First-principles data

With r²SCAN, we obtain for orthorhombic BaBiO2I (space group No. 63) a r2SCAN (∂p/∂T)_V at 300 K of 1.71 MPa/K and an adiabatic temperature rise per unit pressure at 300 K from r2SCAN of 10.9 K/GPa.
With r²SCAN, we obtain for BeO (space group P42/mnm) a r2SCAN (∂p/∂T)_V at 300 K of 2.79 MPa/K.
With r²SCAN, we obtain for hexagonal SrHF (space group No. 189) a r2SCAN (∂p/∂T)_V at 300 K of 3.12 MPa/K.
With r²SCAN, we obtain for tetragonal LiScHf2N4 (space group No. 119) a r2SCAN (∂p/∂T)_V at 300 K of 6.73 MPa/K.
Calculations on rhombohedral BaSiF6 (space group No. 166) with r²SCAN yield a r2SCAN (∂p/∂T)_V at 300 K of 3.37 MPa/K.